DFT results

DFT-HSE06 run on wolframite NbInO4, point defect S_O (next to 1 Nb), substitution level 1/16 finished: calculated largest spacing between adjacent energy levels near the Fermi level = 3.864 eV, calculated highest occupied to lowest unoccupied eigenvalue gap = 3.864 eV
DFT-PBEsol run on TaNb5Co4Cu2 (space group I4/mmm) finished: volume per atom = 13.9 A^3/atom
r2SCAN+D3(BJ) run on Sn3TiS8 (space group P-3m1, no. 164), point defect N_S (site 3 of 4), substitution level 1/24 finished: length of lattice vector a = 3.591 angstrom, c-axis length = 23.43 angstrom, doped-site bond distance d_avg, averaged over the 3 nearest neighbours = 2.187 angstrom, volumetric strain based on volume per atom = -1.090 %
r2SCAN+D3(BJ) run on ZrPt5As (space group P4/mmm), Sn substituting for As, 1 in 4 finished: D(E) averaged from about 0.4 eV below to about 0.4 eV above EF = 0.382 states/eV per atom
DFT-HSE06 run on Rb2Cs2OAt2 (space group I4/mmm, no. 139), (100) facet, film thickness 5.7 Å finished: calculated minimum vertical band gap = 2.300 eV
DFT-HSE06 run on Ti2Mg4SiGeN8 (space group Pm, no. 6) finished: ΔHf = -1.16 eV/atom
PBEsol+DMFT run on ScPtPdZn (space group I-4m2), (100) surface, 8.2 Å film finished: max. long-lived d moment (PM state) = 0.000 Bohr magnetons, maximum equal-time d-shell moment = 0.690 Bohr magnetons, quasiparticle mass enhancement = 1.002
DFT-r2SCAN run on MoWTa6 (space group I4/mmm, no. 139) finished: volume per atom = 17.4 A^3/atom
DFT-PBEsol run on InNH5OF4 (space group P-1, no. 2), neutral point defect V_H (site 2 of 5), 24-atom supercell, referenced to the pure elements finished: defect formation energy = 3.74 eV
rev-vdW-DF2 run on Nb3TeI7 (space group P3m1), sheet, 3 layers (remark: doubtful) finished: E_vac − E_VBM = 4.25 eV
SCAN+rVV10 run on MoW4Si10 (space group C2/m, no. 12) (remark: doubtful: it includes the strain energy of another functional's geometry) finished: ΔHf = -0.33 eV/atom
DFT-PBEsol run on AlCoMn2 (space group F-43m, no. 216), point defect Au_Al, 6.25% Au doping (remark: doubtful: the moment doesn't fit the electron count, so bands are partly filled on this k-mesh) finished: total spin moment per cell = 30.22 Bohr magnetons, largest atomic spin magnetic moment = 2.483 Bohr magnetons
rMS-RPBEl run on Ga2PdY3Mg3 (space group P31m, no. 157), neutral point defect Pd_Ga, 27 atoms per supercell finished: D(E) averaged from about 0.4 eV below to about 0.4 eV above EF = 0.741 states/eV per atom
DFT-PBEsol run on InZnIrBa (space group R3m, no. 160), neutral point defect V_Ba, 32-atom supercell, referenced to the pure elements finished: defect formation energy = 2.82 eV
r2SCAN+rVV10 run on Al2Ru (space group Fddd, no. 70), (010) facet, film thickness 8.0 Å finished: WF = 4.89 eV
DFT-PBEsol run on Co2MnGe (space group Fm-3m, no. 225), point defect Sb_Mn, substitution level 1/8 finished: D(E) averaged from about 0.4 eV below to about 0.4 eV above EF = 0.421 states/eV per atom, spin polarization near the Fermi level = 41.78 %, total spin moment per cell = 38 Bohr magnetons, largest atomic spin magnetic moment = 3.127 Bohr magnetons
TM run on Fr2CdSe2 (space group Ibam), Hg substituting for Cd, 1 in 6 (remark: doubtful: it includes the strain energy of another functional's geometry) finished: ΔE_sub = 0.72 eV
DFT-r2SCAN run on AuScBa (space group P4/nmm, no. 129), (100) facet, film thickness 9.6 Å finished: WF = 2.47 eV
DFT-r2SCAN run on thortveitite-type In2Si2O7, point defect Ag_In, substitution level 1/6 finished: calculated largest spacing between adjacent energy levels near the Fermi level = 2.296 eV, calculated highest occupied to lowest unoccupied eigenvalue gap = 0.677 eV
DFT-PBEsol run on ZnPt4Fe (space group P4/mmm, no. 123) finished: lowest ω_opt(Γ) (< 0 if imaginary) = 58.23 cm-1
r2SCAN-L run on AuNi4Ti (space group F-43m, no. 216), neutral point defect V_Ti, 24-atom supercell, referenced to the pure elements (remark: doubtful: it includes the strain energy of another functional's geometry) finished: defect formation energy = 4.14 eV
DFT-PBEsol run on InCuSc (space group P-62m, no. 189), (10-10) facet, film thickness 12.7 Å finished: calculated band gap = 0.00 eV
DFT-PBEsol run on Hg4CdSeS3Te (space group C222, no. 21) finished: mixing enthalpy with respect to I-4m2 CdHg4Se4Te and I-4m2 CdHg4S4Te = 6.564 meV/atom
DFT-HSE06 run on BiCa4Te2I (space group I4/mmm, no. 139), (100) facet, film thickness 12.7 Å finished: E_vac − E_VBM = 4.45 eV
PET-OMat-S (machine-learned potential) run on Pt2Pd4Ge3 (space group Amm2, no. 38) finished: volume per atom = 15.7 A^3/atom
DFT-HSE06 run on RbNaPtAs2 (space group C2/c), neutral As interstitial, 30-atom cell, from the pure elements (remark: doubtful: it includes the strain energy of another functional's geometry) finished: defect formation energy = 1.26 eV
PET-OMat-S+D3(BJ) (machine-learned potential) run on AlGa4AsSb4 (space group Cm, no. 8), (010) facet, film thickness 8.5 Å finished: surface formation energy = 0.69 J/m2
DFT-HSE06 run on Zn4SSe3 (space group Cm, no. 8), (010) facet, film thickness 9.8 Å finished: average nearest-neighbour interatomic distance = 2.369 angstrom, vertical distance between the film's topmost and bottommost nuclei = 8.366 angstrom, shortest interatomic contact = 2.269 angstrom
DFT-r2SCAN run on VMgO3 (space group Cmcm, no. 63), point defect Na_Mg, substitution level 1/6 finished: length of lattice vector a = 5.301 angstrom, unit-cell edge length b = 10.20 angstrom, c-axis length = 5.205 angstrom, doped-site bond distance d_avg, averaged over the 5 nearest neighbours = 2.232 angstrom, volumetric strain based on volume per atom = 1.525 %
DFT-PBEsol run on Pt3Y8PSe4 (space group R-3m, no. 166), neutral point defect V_Y (next to 1 P, 2 Pt and 3 Se), 32 atoms per supercell finished: D(E) averaged from about 0.4 eV below to about 0.4 eV above EF = 0.574 states/eV per atom
DFT-r2SCAN run on Nb7B6S (space group P-1), far pair finished: shortest S–S distance = 3.897 angstrom
SOGGA run on SnCuPd4 (space group C2/m, no. 12) finished: D(E) averaged from about 0.4 eV below to about 0.4 eV above EF = 0.492 states/eV per atom